DFT results

HSE06 run on Ag3P11 (Cm, No. 8), (20-1) surface plane, top layer Ag, then P, from the bulk band edges finished: ionization potential (IP) = 5.2 eV
r²SCAN run on BaSeO4 (Pnma, No. 62), (001) surface plane, top layer O, then O and Ba, from the bulk band edges finished: ionization potential (IP) = 7.6 eV
r2SCAN+U run on MnFeF5 (C2/c, No. 15), (11-2) surface plane, top layer 2 F, then F finished: offset of the empty surface band minimum below the bulk CBM = 0.12 eV, isotropic part of the surface stress tensor (positive for tension) = 1.4 N/m
r2SCAN+U+rVV10 run on FePdCl5 (C2/c, No. 15) finished: calculated electronic band gap = 1.0 eV
HSE06 run on MgTi2O2(PO4)2 (P21/c), F on O's site, site 4e at 0.23 0.16 1.0 (remark: further charges may be stable) finished: charge-state transition level (+1/0) referenced to the VBM = 3.57 eV, charge-state transition level (+1/0) under the CBM = 1.50 eV
r2SCAN with HSE06 band edges run on MgZn7O8 (P3m1, No. 156), F replacing O, site 1a at 0 0 0.38, in the growth that favours it most finished: energy of defect formation with the Fermi level at the gap centre = -0.27 eV
r2SCAN+rVV10 run on YAgBi2 (P4/nmm, No. 129), (100) surface plane, top layer YAgBi2, then YAgBi2 finished: outward relaxation of surface Y atoms relative to the slab center = -0.38 Å, outward relaxation of surface Ag atoms relative to the slab center = -0.47 Å, outward relaxation of surface Bi atoms relative to the slab center = 0.31 Å
HSE06 run on GaAs, Ar interstitial migration, net charge 0 finished: barrier to long-range migration in three dimensions = 1.07 eV
r2SCAN with HSE06 band edges run on CuMg2InS4 (I-42m, No. 121), Ni replacing Mg (remark: further charges may be stable) finished: PL FWHM (300 K, electron capture, initial charge +1) = 0.26 eV
r2SCAN+rVV10 with HSE06 band edges run on Sb8Se3S9 (P-1, No. 2), S monovacancy, site 2i at 0.48 0.81 0.21, in the growth that favours it most (remark: further charges may be stable) finished: charge-state +2 formation energy (E_F at the VB maximum) = -0.88 eV, charge-state +1 formation energy (E_F at the VB maximum) = 0.23 eV, charge-state 0 formation energy (E_F at the VB maximum) = 1.09 eV
r2SCAN with HSE06 band edges run on RbLuO2 (R-3m) finished: p-type pinning level above the valence band edge = 0.23 eV, n-type pinning energy below the conduction band minimum = 1.47 eV
r²SCAN run on zircon (ZrSiO4), Y-Y pair (Y(Zr)–Y(Zr)) finished: charge-state transition level (0/-1) referenced to the VBM = 0.08 eV, charge-state transition level (-1/-2) referenced to the VBM = 0.34 eV